DFT results

| crystal | space group | system | functional | remark | result |
|---|---|---|---|---|---|
| NiSiN₂ | P3m1, No. 156 | - | DFT-PBEsol | - | cell volume per atom 9.7 Å3/atom |
| GeSi₇ | R3m, No. 160 | (0001) in-plane biaxial strain of -0.75% | Tersoff (force field) | - | cell volume per atom 20.1 Å3/atom |
| LuYO₃ | P3m1, No. 156 | uniaxial [112̄0] strain of -0.5% | DFT-PBE | - | ΔE vs. the undeformed cell 0.066 meV/atom; σ_uniaxial (tensile > 0) -0.279 GPa |
| Pt₃NiTe₄ | R3m, No. 160 | uniaxial [112̄0] strain of -3.6%, laterally clamped | rev-vdW-DF2 | doubtful | ΔE vs. the undeformed cell 12.94 meV/atom |